Calculated properties

At the r²SCAN level, InCuZr (P63mc, no. 186) (remark: without LO-TO splitting) shows a maximum zone-center phonon frequency (no LO-TO splitting) of 215 1/cm. According to PBEsol, ordered MgS0.5Se0.5 (P-4m2, no. 115) (+1% biaxial strain in the (100) plane) (remark: without LO-TO splitting) has a maximum zone-center phonon frequency (no LO-TO splitting) of 324 1/cm.